1. M-phase (P21/c) Hf0.5Zr0.5O2 (010) film with 5 layers of metal ions and vacuum on both sides, Hf and Zr ordered on alternating planes, unpassivated: r²SCAN+rVV10 (remark: not checked against measurements) mean metal–ligand bond distance ⟨d⟩ in metal layer 1 numbered from the surface and averaged over the two faces 2.085 Å, mean metal–ligand bond distance ⟨d⟩ in metal layer 2 numbered from the surface and averaged over the two faces 2.134 Å, mean metal–ligand bond distance ⟨d⟩ in metal layer 3 numbered from the surface and averaged over the two faces 2.130 Å